{"compound": "CH3NCH* → CH3NC* + H* on Al/Ru-terminated RuAl(110)", "method": "r2SCAN+rVV10//rev-vdW-DF2", "remark": "the same calculation in rev-vdW-DF2 missed its lab check; the slab's lower magnetic state isn't used", "activation energy from the adsorbed reactant [eV]": 0.68}
{"compound": "the reaction MoBr4* → MoBr3* + Br* on Si-terminated tetragonal MoSi2(112) precovered with 4.0 N(CH3)2 per nm²", "system": "1.24 nm² cell", "method": "optB88-vdW//rev-vdW-DF2", "remark": "the same calculation in rev-vdW-DF2 missed its lab check on clean surfaces' barriers; an adsorbed state may be short-lived; the surface itself rearranges; the layer rearranges into a higher form than its reference, and a lower one may exist; the path may rise further; only an estimate, as no saddle converged", "activation energy from the adsorbed reactant [eV]": 1.20}
{"compound": "reaction Sc(N(CH3)2)2* → Sc(CH3NCH2)(N(CH3)2)* + H* on Sc/Si-terminated ScSi(010) (axes c < a < b)", "method": "RPBE//rev-vdW-DF2", "remark": "the barrier may be too low, as DFT didn't follow the whole path", "activation energy from the adsorbed reactant [eV]": 0.64}
{"compound": "dissociation of adsorbed Al(CH3CH(CH2)CH3)2F into adsorbed Al(CH3CH(CH2)CH3)2 and adsorbed F on Al-terminated D0₂₃-ZrAl3(110)", "method": "r2SCAN+rVV10//rev-vdW-DF2", "remark": "the same calculation in rev-vdW-DF2 missed its lab check", "activation energy from the adsorbed reactant [eV]": 0.50, "E_TS − E(gas-phase reactant) [eV]": -1.48}
{"compound": "elementary step CH2NH2* + * → CHNH2* + H* on Pt(111)", "method": "rev-vdW-DF2", "remark": "this method missed its lab check", "activation energy from the adsorbed reactant [eV]": 0.82}
{"compound": "reaction Ni(iPr-amd)2* → Ni(iPr-amd)* + iPr-amd* on Ni/Si-terminated NiSi(111) precovered with 3.9 I per nm²", "system": "1.54 nm² cell, iPr-amd: N,N'-diisopropylacetamidinate", "method": "optB88-vdW//rev-vdW-DF2", "remark": "the same calculation in rev-vdW-DF2 missed its lab check on clean surfaces' barriers; the surface itself rearranges; the layer rearranges into a higher form than its reference, and a lower one may exist; close to its periodic image, so may depend on the cell's size; the path may rise further; a lower path may have been missed; getting through the layer probably has a higher barrier; only an estimate, as no saddle converged", "activation energy from the adsorbed reactant [eV]": 0.42, "E_TS − E(gas-phase reactant) [eV]": -1.38}
{"compound": "the reaction RhF6* → RhF5* + F* on Rh(111) precovered with 6.0 CH3 per nm²", "system": "1.01 nm² cell", "method": "optB88-vdW//rev-vdW-DF2", "remark": "the same calculation in rev-vdW-DF2 missed its lab check on clean surfaces' barriers; the search may have missed a lower arrangement of the layer", "activation energy from the adsorbed reactant [eV]": 0.61, "E_TS(covered) − E_TS(clean), both relative to the gas phase [eV]": -0.55}
{"compound": "reaction Ni(Me-amd)2* → Ni(Me-amd)* + Me-amd* on Al-terminated NiAl(100)", "system": "Me-amd: N,N'-dimethylacetamidinate", "method": "optB88-vdW//rev-vdW-DF2", "remark": "the same calculation in rev-vdW-DF2 missed its lab check", "activation energy from the adsorbed reactant [eV]": 0.20, "E_TS − E(gas-phase reactant) [eV]": -6.25}
{"compound": "the reaction Sc(Me-amd)Cp2* → Sc(cyclo[CCHCHCHCH])(Me-amd)(Cp)* + H* on Al/Sc-terminated Al3Sc(111) precovered with 2.0 (Cp) per nm²", "system": "2.03 nm² cell, Me-amd: N,N'-dimethylacetamidinate", "method": "rev-vdW-DF2", "remark": "this method missed its lab check on clean surfaces' barriers", "activation energy from the adsorbed reactant [eV]": 1.26}
{"compound": "MoOCl3(a) → MoCl3(a) + O(a) on the Mo(110) surface with a preadsorbed zinc density of 14.3 atoms/nm²", "system": "1.12 nm² cell", "method": "r2SCAN+rVV10//rev-vdW-DF2", "remark": "the same calculation in rev-vdW-DF2 missed its lab check on clean surfaces' barriers", "activation energy from the adsorbed reactant [eV]": 1.82, "E_TS − E(gas-phase reactant) [eV]": -0.51, "E_TS(covered) − E_TS(clean), both relative to the gas phase [eV]": 4.69}
{"compound": "reaction Ta(NH2)Cp(CO)3* → TaCp(CO)3* + NH2* on N-terminated ε-TaN(10-11)", "method": "RPBE//rev-vdW-DF2", "remark": "the top lies below the separated reactants or products", "activation energy from the adsorbed reactant [eV]": -0.02}
{"compound": "the reaction Al(iPr-amd)I* → Al(iPr-amd)* + I* on Al/Cu-terminated η2-CuAl(001) (axes b < c < a)", "system": "iPr-amd: N,N'-diisopropylacetamidinate", "method": "rev-vdW-DF2", "remark": "this method missed its lab check; the top lies below the separated reactants or products", "activation energy from the adsorbed reactant [eV]": 0.46}